Calculated properties

| crystal | space group | case | theory | result | expt. |
|---|---|---|---|---|---|
| Cu2CrBr6 | R3, No. 146 | - | optPBE-vdW | density of states within about 0.2 eV of the Fermi energy 1.039 states/eV per atom; spin polarization ratio near the Fermi energy 66.27 %; largest atomic spin magnetic moment 2.830 Bohr magnetons | - |
| Nb2TaW6 | C2/m, No. 12 | - | HSE06 | density of states within about 0.2 eV of the Fermi energy 0.350 states/eV per atom | - |
| AuCu2Al | F-43m, No. 216 | - | PBEsol | density of states within about 0.2 eV of the Fermi energy 0.260 states/eV per atom; Fermi velocity averaged over the Fermi surface 12.29 10⁵ m/s; ΔE (vs. P4/mmm phase) 10.87 meV per atom | - |
| Tm2O2Se (thulium oxyselenide) | P-3m1, No. 164 | - | r2SCAN | density of states within about 0.2 eV of the Fermi energy 0.782 states/eV per atom; spin polarization ratio near the Fermi energy -89.72 %; largest atomic spin magnetic moment 1.857 Bohr magnetons | - |
| Rh3Pt4 | Immm | - | optB88-vdW | density of states within about 0.2 eV of the Fermi energy 1.824 states/eV per atom | - |
| Ti3Co2PtSi3 | Cm | +3% uniaxial strain along [001] | r2SCAN | density of states within about 0.2 eV of the Fermi energy 0.674 states/eV per atom; strain energy 6.617 meV per atom; uniaxial stress σ (positive in tension) 4.924 GPa | - |
| B20 manganese monosilicide | - | - | v2-sregTM | density of states within about 0.2 eV of the Fermi energy 0.452 states/eV per atom; spin polarization ratio near the Fermi energy -81.28 %; largest atomic spin magnetic moment 1.063 Bohr magnetons | ordered moment = 0.4 μB (B20, for Mn, approximate, helical ordered state) |
| Co2IrNi3Ga2 | P-4m2, No. 115 | biaxially strained by +1.5% in the (001) plane | PBEsol+SOC | density of states within about 0.2 eV of the Fermi energy 1.017 states/eV per atom; largest atomic spin magnetic moment 1.495 Bohr magnetons; maximum absolute m_orb over all atomic sites 0.099 Bohr magnetons | - |